dicobalt hexacarbonyl tert-butylacetylene adsorbed on bare Si(100), with buckled dimers (p(2×2)), undissociated, 0.42 molecules/nm² by r2SCAN+rVV10 (remark: this method missed its lab check; partly dissociated, with a bond stretched by over 18%) => E_ads (negative for stable adsorption) -3.50 eV
aniline adsorbed on fluorinated anatase TiO2(001), with 4.7 terminal F per nm², coverage 0.78 per nm², intact by rev-vdW-DF2//r2SCAN+rVV10 (remark: not checked against measurements; the real surface's reconstruction is left out) => E_ads (negative for stable adsorption) -1.18 eV
BF₃ on F-functionalized α-cristobalite SiO₂(101) (4.9 F per nm²), undissociated, 0.61 molecules/nm² by RPBE-D3//r2SCAN+rVV10 (remark: not checked against measurements) => E_ads (negative for stable adsorption) -0.16 eV
atomic I coadsorbed with 2.9 preadsorbed PF₃ per nm² on Ir(111), A = 1.03 nm² by RPBE//rev-vdW-DF2 (remark: the same calculation in rev-vdW-DF2 missed its lab check on clean surfaces) => adsorption energy (negative values indicate binding) -2.25 eV, change in E_ads with respect to the pristine surface (positive = less strongly bound) 0.12 eV
RhF₆ on C₂H₅-precovered Rh(111) (5.0 C₂H₅/nm²), A = 1.01 nm² by rev-vdW-DF2 (remark: this method missed its lab check on clean surfaces) => adsorption energy (negative values indicate binding) -4.64 eV, change in E_ads with respect to the pristine surface (positive = less strongly bound) -0.56 eV
Al(CH3)3 adsorbed on Mo(321) precovered with 6.3 Br per nm², 1.11 nm² cell by rev-vdW-DF2 (remark: this method missed its lab check on clean surfaces; an adsorbed state may be short-lived) => adsorption energy (negative values indicate binding) -0.70 eV, change in E_ads with respect to the pristine surface (positive = less strongly bound) 1.76 eV
CH3 adsorbed on Al/Co-terminated CoAl(110) precovered with 14.3 Al per nm², 0.91 nm² cell by optB88-vdW//rev-vdW-DF2 (remark: the same calculation in rev-vdW-DF2 missed its lab check on clean surfaces) => adsorption energy (negative values indicate binding) -2.70 eV, change in E_ads with respect to the pristine surface (positive = less strongly bound) -0.52 eV
SiH₃N(CH₃)₂ on CH₃O-covered, Si-terminated NbSi₂(101̄2) (CH₃O coverage 3.9 nm⁻²), A = 1.53 nm² by RPBE//rev-vdW-DF2 (remark: the same calculation in rev-vdW-DF2 missed its lab check on clean surfaces; an adsorbed state may be short-lived) => adsorption energy (negative values indicate binding) -0.01 eV
AlH(CH3)2 adsorbed on Al-terminated θ-CuAl2(001) precovered with 2.2 Me-amd per nm², 1.83 nm² cell, Me-amd: N,N'-dimethylacetamidinate by rev-vdW-DF2 (remark: this method missed its lab check on clean surfaces; the layer has a lower arrangement that the search missed) => adsorption energy (negative values indicate binding) -2.01 eV
SiH3N(CH3)2/Ag(111) (clean surface), undissociated, 0.87 molecules/nm² by r2SCAN+rVV10 (remark: this method missed its lab check) => E_ads (negative for stable adsorption) -0.82 eV
Si2H6 adsorbed on Ni/Si-terminated NiSi(111) precovered with 1.7 CH2CHCH2 per nm², 1.16 nm² cell by rev-vdW-DF2 (remark: this method missed its lab check on clean surfaces; an adsorbed state may be short-lived; it may split as it lands) => adsorption energy (negative values indicate binding) -0.48 eV
adsorbed SiH₃Cl on the silicon-terminated (111) surface of C54-phase TiSi₂ already bearing 8.8 bromine adatoms per square nanometer, A = 1.36 nm² by r2SCAN+rVV10//rev-vdW-DF2 (remark: the same calculation in rev-vdW-DF2 missed its lab check on clean surfaces; the surface itself rearranges; the layer rearranges into a lower form than its reference; the search may have missed a lower arrangement of the layer; may include a further rebuilding of the surface; the layer is metastable) => adsorption energy (negative values indicate binding) -0.31 eV
aniline adsorbed on AlN(10-10), with one OH on each top Al and one H on each top N, undissociated, 1.08 molecules/nm² by rev-vdW-DF2//r2SCAN+rVV10 (remark: not checked against measurements; the surface is metastable, as it has a lower form) => E_ads (negative for stable adsorption) -0.66 eV
CO on TaSi₂(101̄2) with Si termination and an O precoverage of 5.9 per nm², A = 1.53 nm² by rev-vdW-DF2 (remark: this method missed its lab check on clean surfaces; the surface itself rearranges) => adsorption energy (negative values indicate binding) -1.48 eV, change in E_ads with respect to the pristine surface (positive = less strongly bound) -0.05 eV
SiH2Cl2 adsorbed on GaN(10-10), with one NH2 on each top Ga and one H on each top N, coverage 1.01 per nm², intact by ωB97M-V//r2SCAN+rVV10 (remark: not checked against measurements) => E_ads (negative for stable adsorption) -1.20 eV
SiH4 adsorbed on Si-terminated tetragonal MoSi2(112) precovered with 16.9 F per nm², 1.24 nm² cell by r2SCAN+rVV10//rev-vdW-DF2 (remark: the same calculation in rev-vdW-DF2 missed its lab check on clean surfaces; the surface itself rearranges; the layer has a lower arrangement that the search missed; may include a further rebuilding of the surface) => adsorption energy (negative values indicate binding) -0.25 eV, change in E_ads with respect to the pristine surface (positive = less strongly bound) -0.03 eV
SiH₂Cl₂ on the Si-terminated tetragonal WSi₂(112) surface at an initial W coverage of 18.5 atoms/nm², A = 1.24 nm² by RPBE//rev-vdW-DF2 (remark: the same calculation in rev-vdW-DF2 missed its lab check on clean surfaces; the surface itself rearranges; an adsorbed state may be short-lived; it may split as it lands; the layer is metastable) => adsorption energy (negative values indicate binding) -2.82 eV
HNMe2 adsorbed on bare GaSb(110), coverage 0.63 per nm², intact by HSE06-D3//r2SCAN+rVV10 (remark: the same calculation in r2SCAN+rVV10 missed its lab check) => E_ads (negative for stable adsorption) -1.46 eV
ZrCp(NMe2)3 adsorbed on bare Pd(111), coverage 0.95 per nm², intact by vdW-DF2 (remark: the same calculation in r2SCAN+rVV10 missed its lab check; may include a relaxation of the slab itself) => E_ads (negative for stable adsorption) -1.49 eV
Al/Ru-terminated RuAl(110) with adsorbed cyclo-CH₂CH₂CH₂CH₂CHCH by RPBE//rev-vdW-DF2 (remark: the same calculation in rev-vdW-DF2 missed its lab check) => adsorption energy (negative values indicate binding) -0.04 eV, energy of formation from CH₄(g) and H₂(g) 5.98 eV
F₂ adsorbed on aminated monoclinic HfO₂ (001) with surface densities of 3.8 bridging NH₂ and 3.8 bridging OH per nm², undissociated, 0.95 molecules/nm² by r2SCAN+rVV10 (remark: not checked against measurements; the surface is metastable, as it has a lower form; at best metastable, as a reacted form is lower in r2SCAN+rVV10) => E_ads (negative for stable adsorption) -0.40 eV
CH3Cl adsorbed on Al-terminated Ni2Al3(10-11) by rev-vdW-DF2 (remark: this method missed its lab check) => adsorption energy (negative values indicate binding) -0.45 eV, formation energy (gas-phase references: CH₄, HCl, H₂) 0.39 eV
aniline adsorbed on fluorinated wurtzite ZnO(0001), with 5.6 bridging F per nm², undissociated, 0.92 molecules/nm² by HSE06-D3//r2SCAN+rVV10 (remark: not checked against measurements; the slab has an unscreened polarization field; a bond of the surface opens) => E_ads (negative for stable adsorption) -2.14 eV
InMe3 adsorbed on diamond(111), with one H on each top C atom, undissociated, 1.14 molecules/nm² by HSE06-D3//r2SCAN+rVV10 (remark: not checked against measurements) => E_ads (negative for stable adsorption) -0.58 eV